Calculations on a Nb atom (bonded to 5 Cl, and to O of the surface) of intact adsorbed NbCl5 on Ir(111), with a quarter layer of O in fcc hollows (2×2) (coverage 0.98 per nm²) with r2SCAN ΔSCF on r2SCAN+rVV10 geometries (remark: not checked against measurements; partly dissociated, with a bond stretched by over 18%; at best metastable, as a reacted form is lower; a bond of the surface opens; less sure for a transition metal in a compound) yield a Nb 3d5/2 BE shift from Nb with 5 bonded Cl neighbors in NbCl5 vapor (WF of the adsorbate-free surface added) of -3.54 eV, a niobium 3d5/2 chemical shift (initial-state part, relative to niobium bonded to 5 Cl in NbCl5 vapour, after adding the work function of the surface without adsorbates) of -1.08 eV and a final-state (FS) term of the Nb 3d5/2 CLS (ref. Nb bound to 5 Cl in NbCl5 gas, adsorbate-free surface WF added) of -2.46 eV.